DFT results

the reaction NH3* → NH2* + H* on η2-CuAl(001) / non-spin-polarized r²SCAN+rVV10//rev-vdW-DF2 (remark: the same calculation in rev-vdW-DF2 missed its lab check; these minima needn't be the lowest) / forward barrier from the local minimum just before the transition state 1.195 eV / reverse barrier from the local minimum just after the transition state 0.757 eV
Sn on B's site beside O on N's site in free-standing monolayer h-BN / HSE (remark: such values missed their lab check) / transition level above valence band (+1/0) -0.39 eV / transition level relative to the vacuum level (+1/0) -6.96 eV / transition level above valence band (0/-1) 5.15 eV / transition level relative to the vacuum level (0/-1) -1.42 eV
the reaction Ir(Cp)* → Ir(cyclo[CCHCHCHCH])* + H* on Ir(111) / harmonic transition-state theory on RPBE//rev-vdW-DF2 (remark: an adsorbate's ring lies on the surface, and has nearly left its metal) / log10 of the backward rate constant in s⁻¹ (300 °C, per site at unit coverages) 10.4
nitrogen substituting for oxygen near the interface of amorphous Al<sub>2</sub>O<sub>3</sub> on amorphous In<sub>3</sub>GaZn<sub>2</sub>O<sub>8</sub>, d<sub>int</sub> = 6.9 Å (in a-In<sub>3</sub>GaZn<sub>2</sub>O<sub>8</sub>, from interface #1) / TASK (remark: one site in one model; the glass itself may hold the carrier; includes a wider rearrangement of the stack; the same calculation in HSE06 missed its lab check) / transition level above valence band of amorphous In3GaZn2O8 (+5/+3) 0.47 eV / transition level above valence band of amorphous In3GaZn2O8 (+3/-1) 0.76 eV
Nb<sub>4</sub>N<sub>3</sub> (space group I4/mmm, tetragonal), Na hopping between interstitial positions / r²SCAN (remark: not checked against measurements) / migration barrier (within the (001) plane) 2.27 eV / upper bound on the migration barrier (in all three dimensions) 3.07 eV / solution energy at the highest saddle (against bulk Na) 9.78 eV
MgO (space group Fm-3m), B on Mg's site next to a vacancy of O, charge +1, Cs symmetry, local vibrational mode: the 2nd highest of 2 / r²SCAN (remark: its lab check passed, but had no case like this) / isotope shift of the harmonic wavenumber (¹⁰B in place of ¹¹B at the defect's B) 25.7 cm-1
uncovered (0001) face of ruthenium, band of the antisymmetric C-H stretch of CH3 bonded to C (4 modes per cell) at the reacting site before the step ZnEt* → Zn* + Et* (earlier: ZnEt2 dissociates at its bond to Et), 1.0 nm² surface cell / GGA-PBEsol / mean length of the stretching bonds 1.104 Å
amorphous Al<sub>2</sub>O<sub>3</sub> capacitor with Mo(110) electrodes and 6.2 excess O atoms per nm², O atom (bonded to 2 Al at 1.81 to 1.84 Å and 1 Mo at 2.16 Å; 2.7 Å from the defect's centre; 1.9 Å into the amorphous Al2O3 from the electrode's outer plane) at interstitial O (1.1 Å outside the electrode's outer plane) in a stack / r²SCAN (remark: one small model of the interface; the stack has a lower, rebuilt form) / Bader charge of O (ground state) -1.55 e / gain of electrons on the atom with a core hole (in the bands within about 1 eV of the Fermi level) -0.01